First-principles data

Calculations on trigonal ordered ZnS0.8Te0.2 [P3m1] (uniaxial strain ε = -1% along [1-100]) with DFT-HSE06 yield a unit cell dimension a of 3.911 Å, a cell length c of 32.34 Å, a crystal density of 4.488 g/cm3, a nearest-neighbor distance averaged over all atoms of 2.373 Å, a shortest Te–X distance (X in the first shell) of 2.548 Å and a largest Te–ligand distance in the first coordination shell of 2.652 Å. Calculations on orthorhombic Na2ZnSiS2Se2 [Fmm2] (ε_biax = +2.4% in the (010) plane) with PET-OMAD-S (machine-learned potential) yield an average volume per atom of 24.9 Å^3/atom. Calculations on tetragonal CdZrZn2 [P4/mmm] with sX-LDA yield an electronic DOS in a window of about ±0.2 eV centered on the Fermi energy of 0.374 states/eV per atom and an average band velocity magnitude at E_F of 7.784 10⁵ m/s. With TPSS, we obtain for cubic Cs2KYCl6 [Fm-3m] (lattice fixed to that of Cs2KScCl6) a theoretical band gap E_g of 5.47 eV. Calculations on MgHg4STe4 [Imm2] (-3% uniaxial strain along [001], other dimensions held) with DFT-HSE06 yield a theoretical band gap E_g of 0.41 eV. With M06-SX, we obtain for TiPdNiIn [F-43m] a theoretical band gap E_g of 0.00 eV. Calculations on RbMg4P2As [P4/mmm] with DFT-r2SCAN yield a hole effective mass m_h* harmonically averaged over directions of 0.895 m_0. Calculations on Cs3RbS2 [P-4m2] with DFT-r2SCAN yield an average volume per atom of 43.8 Å^3/atom. Calculations on monoclinic Ru3Ni2Al5 [P2/m] with DFT-PBEsol (remark: without LO-TO splitting) yield a highest optical phonon frequency at Γ of 430 cm^-1. With DSH, we obtain for rhombohedral NaLuS2 [R-3m] a theoretical band gap E_g of 4.03 eV. Calculations on triclinic RbLi2BiBr5Cl [P1] with DFT-PBEsol yield a ΔE_f of -1.45 eV/atom. With DFT-HSE06, we obtain for trigonal AlB2P3 [P3m1] (uniaxial strain ε = -1.5% along [0001]) a mean transverse normal strain of 0.262 %. With DFT-PBEsol, we obtain for orthorhombic InNbO4 [P2_12_12] a ΔE_f of -2.22 eV/atom. With DFT-HSE06, we obtain for Mg2CdZnTe4 [P-4m2] (at 6 GPa) a theoretical E_g (direct) of 2.813 eV. Calculations on monoclinic PdAl3 [P2_1/m] with EAM (force field) (remark: doubtful: it relaxed to a cell whose proportions differ from the given one's by over 8%) yield an average volume per atom of 16.1 Å^3/atom. Calculations on ZnIn2Cl4 [C2/m] with optPBE-vdW (remark: without LO-TO splitting) yield a highest optical phonon frequency at Γ of 251 cm^-1.